DFT results

Calculations on V-substituted Ge (Fd-3m, dopant site fraction 3.12%, dopant density 1.4×10²¹ cm⁻³) (neutral dopants on a regular lattice, r2SCAN cell of the dopant-free crystal, SOC off, L valley used for the CBM) with r2SCAN (remark: not checked against measurements) yield a height of the zone-center valley above the bottom of the conduction band in the pure host of -0.062 eV, a change from undoped to doped in the band-edge-referenced energy of the conduction valley at k = 0 of 0.092 eV, a CBM-referenced energy of the pristine host's conduction valley at 0.81 of the Γ→X path of 0.346 eV and a Δ-valley shift with respect to the CB edge due to doping (valley at 0.81 of Γ→X) of 0.017 eV. With HSE06 on r2SCAN geometries, we obtain for GaAlAs2:Cd (P-4m2, 12.5% of Al sites, [Cd] = 1.4×10²¹ cm⁻³) (periodically doped ordered alloy, neutral impurities, r2SCAN cell parameters from before doping, excluding SOC) (remark: not checked against measurements) a height of the zone-center valley above the bottom of the conduction band in the pure host of 0.049 eV, a change from undoped to doped in the band-edge-referenced energy of the conduction valley at k = 0 of -0.031 eV, a Γ→M conduction valley energy at fraction 0.94 relative to the conduction band edge (undoped host) of 0.254 eV and a doping-induced change in the energy of the electron valley at 0.94 along the Γ→M line above the conduction band edge of 0.054 eV. With LAK on r2SCAN geometries, we obtain for GaAlAs2 (P-4m2) with a substitutional Si concentration of 6.8×10²⁰/cm³ (6.25% of Al lattice sites) (periodically doped ordered alloy, neutral impurities, r2SCAN cell parameters from before doping, excluding SOC) (remark: not checked against measurements) a height of the zone-center valley above the bottom of the conduction band in the pure host of 0.143 eV, a change from undoped to doped in the band-edge-referenced energy of the conduction valley at k = 0 of -0.020 eV, a Γ→M conduction valley energy at fraction 0.94 relative to the conduction band edge (undoped host) of 0.248 eV and a doping-induced change in the energy of the electron valley at 0.94 along the Γ→M line above the conduction band edge of 0.007 eV.